Q: What does DFT-r2SCAN give for the V_Al–Cl complex in Mo3Al [Pm-3n] (Cl next to 11 Mo)?
A: The nearest Cl–Mo separation is 2.43 Å and the distance from Cl to the nearest ideal Al lattice site (vacant) is 0.45 Å.